clean Si(001)-(2×1) surface, band of the antisymmetric Ge-H stretch of GeH2 bonded to two Ge (one mode per cell) at the reacting site after the step Ge2H6(g) → Ge2H5* + H* (at neighbouring atoms of two dimers in one row (bare Si and bare Ge)), 2.4 nm² supercell
functional: r2SCAN+rVV10
remark: the product may have lower forms
d$_{avg}$ of the bonds involved in the stretching mode: 1.528 Å
longitudinal Cartesian force constant between the bonded atoms: 16.0 eV/Å²

α-cristobalite SiO2(101) with 4.9 NH2 per nm², band of the Hf-N stretch of N bonded to two C and Hf (mixed with the rock of CH3 bonded to C; rock of CH3 bonded to N; the higher in wavenumber of 2 such; 2 modes per cell) at the reacting site after the step N-H* + Hf(NEtMe)4 → N-Hf(NEtMe)3* + HNEtMe, 1.6 nm² cell
functional: GGA-PBEsol
remark: one of several forms of this termination; the product may have lower forms
d$_{avg}$ of the bonds involved in the stretching mode: 2.065 Å

clean (111) surface of platinum, band of the Pt-O stretch of O bonded to Pt and Ru (mixed with the symmetric Pt-O stretch of O bonded to three Pt; 2 modes per cell) at the reacting site after the step RuO4 → RuO3* + O*, 1.1 nm² supercell
functional: r2SCAN+rVV10
remark: the product may have lower forms
d$_{avg}$ of the bonds involved in the stretching mode: 2.028 Å
longitudinal Cartesian force constant between the bonded atoms: 8.1 eV/Å²

amorphous InGaZnO$_4$ surface with 6.9 OH groups per nm², band of the Ga-O stretch of OH bonded to Ga (the higher in wavenumber of 2 such; one mode per cell) at the reacting site before the step O-H* + Si(OEt)4 → O-Si(OEt)3* + EtOH, 1.2 nm² supercell
functional: r2SCAN+rVV10
remark: one small patch, and a learned potential made the glass
d$_{avg}$ of the bonds involved in the stretching mode: 1.789 Å
longitudinal Cartesian force constant between the bonded atoms: 19.8 eV/Å²

clean (110) surface of molybdenum, band of the C-O stretch of O bonded to C and two Mo (the 2nd highest in wavenumber of 3 such; one mode per cell) at the reacting site after the step Ru(dmbd)(CO)3 → Ru(dmbd)(CO)2* + CO* (dmbd = 2,3-dimethylbutadiene), 1.1 nm² supercell
functional: r2SCAN+rVV10
remark: the product may have lower forms
d$_{avg}$ of the bonds involved in the stretching mode: 1.325 Å
longitudinal Cartesian force constant between the bonded atoms: 28.8 eV/Å²

bare Ir(111), band of the C-H stretch of CH bonded to two C and Ir (the lower in wavenumber of 2 such; one mode per cell) at the reacting site before the step C5H5* + H* → CpH (earlier: CpH dissociates at a bond to H), 1.0 nm² cell
functional: r2SCAN+rVV10
d$_{avg}$ of the bonds involved in the stretching mode: 1.089 Å
longitudinal Cartesian force constant between the bonded atoms: 31.4 eV/Å²

AlN(10$\bar{1}$0) passivated with one NH$_2$ group on every outermost Al and one H atom on every outermost N, band of the N-C stretch of CH3 bonded to N (mixed with the C-C stretch of CH3 bonded to C; the 3rd highest in wavenumber of 3 such; 2 modes per cell) at the reacting site after the step N-H* + Hf(NEtMe)4 → N-Hf(NEtMe)3* + HNEtMe, 0.9 nm² supercell
functional: r2SCAN+rVV10
remark: the product may have lower forms
d$_{avg}$ of the bonds involved in the stretching mode: 1.459 Å

hydroxylated (0001) face of La$_2$O$_3$ in the hexagonal phase with an areal density of 10.0 OH per nm², band of the Hf-O stretch of O bonded to Hf and three La (mixed with the La-O stretch of O bonded to Hf and three La; one mode per cell) at the reacting site before the step O-H* + O-HfCl3* → (O)2HfCl2* + HCl (earlier: HfCl4 binds at O-H and loses Cl as HCl), 1.2 nm² supercell
functional: GGA-PBEsol
remark: one of several forms of this termination
d$_{avg}$ of the bonds involved in the stretching mode: 1.958 Å